According to DFT (r2SCAN), Ca2Pt3Ge in R-3m has an electron occupation of the 5d subshell per platinum atom of 9.2, a centroid of the occupied Pt 5d PDOS (EF = 0) of -3.58 eV, an electron occupation of the 4s subshell per germanium atom of 1.5, a centroid of the occupied Ge 4s PDOS (EF = 0) of -9.44 eV, an electron occupation of the 4p subshell per germanium atom of 3.2 and a centroid of the occupied Ge 4p PDOS (EF = 0) of -4.07 eV.
At the DFT (r2SCAN) level, ScRu2IrC in P4/mmm shows an electron occupation of the 3d subshell per scandium atom of 1.7, a centroid of the occupied Sc 3d PDOS (EF = 0) of -2.57 eV, an electron occupation of the 4d subshell per ruthenium atom of 7.1, a centroid of the occupied Ru 4d PDOS (EF = 0) of -2.63 eV, an electron occupation of the 5d subshell per iridium atom of 7.7 and a centroid of the occupied Ir 5d PDOS (EF = 0) of -3.59 eV.
According to DFT (r2SCAN), Li7B18Cl in Amm2 has an electron occupation of the 2p subshell per boron atom of 2.6, an electron occupation of the 3p subshell per chlorine atom of 5.7 and an occupied Cl 3p band center relative to the valence band maximum of -5.88 eV.
At the DFT (r2SCAN) level, Ac(CN2)F in Cmcm shows an electron occupation of the 2p subshell per nitrogen atom of 3.7, an occupied N 2p band center relative to the valence band maximum of -3.18 eV, an electron occupation of the 2p subshell per fluorine atom of 5.5 and an occupied F 2p band center relative to the valence band maximum of -3.85 eV.
At the r2SCAN+U level, CoMnSc2O6 in P21/c shows an electron occupation of the 3d subshell per cobalt atom of 7.1, an occupied Co 3d band center relative to the valence band maximum of -2.75 eV, an electron occupation of the 3d subshell per manganese atom of 4.8, an occupied Mn 3d band center relative to the valence band maximum of -4.42 eV, an electron occupation of the 3d subshell per scandium atom of 1.2 and an occupied Sc 3d band center relative to the valence band maximum of -3.57 eV.
At the DFT (r2SCAN) level, Ti4GaSiN2 in P-6m2 shows an electron occupation of the 3p subshell per silicon atom of 2.9, a centroid of the occupied Si 3p PDOS (EF = 0) of -3.82 eV, an electron occupation of the 2p subshell per nitrogen atom of 4.1 and a centroid of the occupied N 2p PDOS (EF = 0) of -5.67 eV.
According to DFT (r2SCAN), Sc2AuGa3 in Pmm2 has an electron occupation of the 4p subshell per gallium atom of 2.4 and a centroid of the occupied Ga 4p PDOS (EF = 0) of -3.34 eV.
According to r2SCAN+rVV10, In3SbS6 in P21/m has an electron occupation of the 5s subshell per indium atom of 0.9, an occupied In 5s band center relative to the valence band maximum of -5.94 eV, an electron occupation of the 5p subshell per indium atom of 1.5, an electron occupation of the 5s subshell per antimony atom of 1.9, an occupied Sb 5s band center relative to the valence band maximum of -7.78 eV and an electron occupation of the 5p subshell per antimony atom of 2.3.